Computed values

## SnGeO4 [Cmmm], Al on Sn's site
HSE06 results
remark: further charges may be stable
(−1/0) thermodynamic transition level above the valence band edge: 0.79 eV
(−1/0) thermodynamic transition level below the conduction band edge: 2.18 eV

## monoclinic CoNi2Sc8(1 0 0) surface [C2/m, #12], outermost layer Sc, subsurface Sc and Co and, on the other side, outermost layer Sc, subsurface Ni, Sc and Sc
r²SCAN results
average surface energy of the two slab faces: 1.41 J/m^2
half the trace of the mean surface stress tensor (tensile positive): 2.0 N/m